| formula | case | theory | remark | ω<sub>min</sub> of the three C vibrational modes in the frozen-host approximation [cm⁻¹] | frozen-host C vibrational frequency ν<sub>2</sub> (second of three in ascending order) [cm⁻¹] | frequency of the highest of three localized C vibrations with the host held fixed [cm⁻¹] |
|---|---|---|---|---|---|---|
| added carbon atom in amorphous Ru<sub>72</sub>B<sub>28</sub> | one supercell, lowest-energy site, neighbors Ru 1.96, Ru 2.02, Ru 2.03, Ru 2.06, Ru 2.26, Ru 2.37 Å | r²SCAN | a most stable site has a host atom moved to another place, and a lower one may have been missed; a learned potential made the glass | 290 | 557 | 695 |